Simulation summary

- Er₃Cu₄Sn₄ in C2/m, No. 12: r²SCAN atomic volume 20 Å³/atom
- NaLiB₂N₂H₁₀ in P-1, No. 2: r²SCAN+rVV10 G-modulus 7.0 GPa, Young's modulus 18.6 GPa, Poisson's ratio ν 0.32, calculated density 1.13 g/cc, hydrostatic bulk modulus 14.9 GPa, universal anisotropic index 5.5